Calculated properties

Calculations on monoclinic CsGd(NH₂)₄ (space group Cc, no. 9) with r2SCAN meta-GGA yield a mean Bader basin volume (Cs) of 38.0 Å³, a mean Bader basin volume (Gd) of 15.9 Å³, a mean Bader basin volume (N) of 19.4 Å³ and a mean Bader basin volume (H) of 5.4 Å³.